First-principles data

Calculations on a Hf atom (bonded to 6 O at 1.98 to 2.29 Å; bonded to the added O; 3.0 Å into the monoclinic HfO2(010) from the electrode's outer plane) at interstitial O (2.0 Å into the monoclinic HfO2(010) from the electrode's outer plane) in a stack of monoclinic HfO2(010) between TiN(001) electrodes with 3.7 more O per nm² with LAK ΔSCF on r²SCAN geometries (remark: atoms' shifts narrowly missed their lab check; one small model of the interface; includes a wider rearrangement of the stack; a final state screened by an electron from the metal, up to 1 eV under the poorly screened one; the oxide's binding energies are probably too high) yield an offset of the solid's Fermi-referenced Hf 4f binding energy from the vacuum-referenced Hf 4f ionization energy of gaseous HfF₄ of -8.54 eV.